DFT results

At the HSE06 hybrid DFT level, Ca<sub>3</sub>CdNb<sub>2</sub>O<sub>9</sub> (P-3m1) shows a calculated lowest direct bandgap of 4.393 eV. According to r2SCAN meta-GGA, LuFeC<sub>2</sub> (P4/nmm) has a net spin moment of 0.49 Bohr magnetons per atom.